Simulation summary

At the DFT (PBEsol) level, a (010)-oriented YScFe2CGe2 surface in Cm (film thickness 9.6 Å) shows a surface energy σ of 2.3 J/m2.
At the r2SCAN meta-GGA level, a (010)-oriented Ag2GeTe3 surface in Cmc21 (film thickness 11.4 Å) shows a surface energy σ of 0.2 J/m2.
At the r²SCAN+SOC level, a (100)-oriented YPd2Sn2 surface in P4/nmm (film thickness 8.8 Å) (remark: doubtful: it includes the strain energy of another functional's geometry) shows a surface energy σ of 0.9 J/m2.
At the MACE-MPA-0+D3(BJ) (machine-learned potential) level, a (11-20)-oriented Rb2NaMnH6 surface in P-3m1 (film thickness 5.9 Å) shows a surface energy σ of 0.3 J/m2.
According to DFT (PBEsol), a (100)-oriented Sc5In2Al surface in I4/mmm (film thickness 8.9 Å) has a surface energy σ of 1.2 J/m2.
According to DFT (PBEsol), a (001)-oriented Sn3Sb2As surface in I4/mmm (film thickness 17.9 Å) has a surface energy σ of 0.3 J/m2.
According to DFT (PBEsol), the (100) surface of Sc2In2GaN5 in C2/m (9.2 Å film) has a surface energy σ of 2.6 J/m2.
At the HISS level, a (11-20)-oriented Ta2TiSiC4 surface in P3m1 (film thickness 8.2 Å) (remark: doubtful: it includes the strain energy of another functional's geometry) shows a surface energy σ of 2.1 J/m2.
According to mBEEF, a (11-20)-oriented ordered Mg0.5Zn0.5S surface in P3m1 (film thickness 3.9 Å) (remark: doubtful: it includes the strain energy of another functional's geometry) has a surface energy σ of 0.4 J/m2.
At the PET-OMAD-S (machine-learned potential) level, a (100)-oriented AgNbSe3 surface in Cmcm (film thickness 6.9 Å) shows a surface energy σ of 0.7 J/m2.
According to DFT (PBEsol), the (100) surface of VMn2Al5 in I4/mmm (7.6 Å film) has a surface energy σ of 2.0 J/m2.
According to TM, a (100)-oriented Zr2Sb surface in I4/mmm (film thickness 10.2 Å) (remark: doubtful: it includes the strain energy of another functional's geometry) has a surface energy σ of 1.8 J/m2.
According to rigid-ion Morse (force field), a (010)-oriented ordered Mg0.2Zn0.8O surface in Immm (film thickness 6.4 Å) has a surface energy σ of 1.0 J/m2.
At the DFT (PBEsol) level, a (110)-oriented Ti2TaIr surface in P4/mmm (film thickness 6.5 Å) shows a surface energy σ of 2.5 J/m2.
According to vdW-DF-C09, the (110) surface of Mg2TaN3 in C2/c (9.9 Å film) (remark: doubtful: it includes the strain energy of another functional's geometry) has a surface energy σ of 1.9 J/m2.
According to r2SCAN meta-GGA, the (110) surface of Nb5W3 in P4/mmm (9.1 Å film) has a surface energy σ of 2.7 J/m2.
At the r2SCAN meta-GGA level, a (010)-oriented Ga4NP2As surface in Cm (film thickness 9.3 Å) shows a surface energy σ of 0.7 J/m2.
At the r²SCAN+rVV10 level, the (001) surface of IrAsTe in P213 (6.2 Å film) shows a surface energy σ of 1.3 J/m2.
According to HSE06 hybrid DFT, the (100) surface of Sr2MnO3F in P4/nmm (5.7 Å film) (remark: not the ground state; doubtful: it includes the strain energy of another functional's geometry) has a surface energy σ of 0.9 J/m2.
According to DFT (PBEsol), a (11-20)-oriented In3AlAs2Sb2 surface in P3m1 (film thickness 6.6 Å) has a surface energy σ of 0.4 J/m2.
At the DFT (PBEsol) level, a (10-10)-oriented PdNiIn3 surface in P-3m1 (film thickness 15.4 Å) shows a surface energy σ of 1.3 J/m2.
According to MS-B86bl, a (11-20)-oriented SrBeAsH surface in P3m1 (film thickness 5.9 Å) (remark: doubtful: it includes the strain energy of another functional's geometry) has a surface energy σ of 0.7 J/m2.
According to DFT (PBEsol), a (11-20)-oriented FrLuS2 surface in P63/mmc (film thickness 4.0 Å) has a surface energy σ of 0.4 J/m2.
At the r2SCAN meta-GGA level, a (11-20)-oriented GaB3N3P surface in P3m1 (film thickness 5.8 Å) shows a surface energy σ of -0.8 J/m2.
According to r2SCAN meta-GGA, the (001) surface of CaPtSi in P213 (12.6 Å film) has a surface energy σ of 1.4 J/m2.
According to DFT (PBEsol), the (100) surface of TiCo in Pnma (7.8 Å film) has a surface energy σ of 2.5 J/m2.
At the r2SCAN meta-GGA level, a (10-10)-oriented Zn3S2Te surface in P63mc (film thickness 10.3 Å) shows a surface energy σ of 0.6 J/m2.
According to PET-OMat-S (machine-learned potential), a (110)-oriented RuCoCu2 surface in P4/mmm (film thickness 7.1 Å) has a surface energy σ of 2.0 J/m2.
At the DFT-LDA level, a (100)-oriented CrB-type ScSi surface (film thickness 7.9 Å) (remark: doubtful: it includes the strain energy of another functional's geometry) shows a surface energy σ of 2.2 J/m2.
According to HSE06 hybrid DFT, the (11-20) surface of TaVB4 in P6/mmm (4.6 Å film) (remark: doubtful: it includes the strain energy of another functional's geometry) has a surface energy σ of 3.2 J/m2.
At the r2SCAN meta-GGA level, a (010)-oriented ordered In0.8Ga0.2Te surface in Immm (film thickness 6.1 Å) shows a surface energy σ of 0.1 J/m2.
At the PET-MAD-S 1.6 (machine-learned potential) level, a (010)-oriented CaHOAt surface in C2/m (film thickness 8.3 Å) shows a surface energy σ of 0.4 J/m2.